formula  space group  case  functional  remark  density of states within about 0.4 eV of the Fermi level [states/eV per atom]
NiSb2  Pa-3  -  r2SCAN  -  0.321
PtIn5  I4/mcm  neutral In vacancy (9-fold site), 24-atom cell  HSE06  doubtful  0.291